First-principles data

harmonic transition-state theory on RPBE//rev-vdW-DF2 predicts that the reaction Rh(hfac)(CO)2* + O* → Rh(CF3C(O)CC(CF3)O)(CO)2* + OH* on Rh(211) precovered with 5.6 O per nm² (1.78 nm² cell, hfac: hexafluoroacetylacetonate) (remark: the layer rearranges into a higher form than its reference, and a lower one may exist; may be too fast, as any rise to the separated fragments isn't counted) has a lg(k_f/s⁻¹) at 200 °C, site-normalised, unit coverages of -15.0, a lg(k_f/s⁻¹) at 300 °C, site-normalised, unit coverages of -10.0 and a lg(k_f/s⁻¹) at 400 °C, site-normalised, unit coverages of -6.6.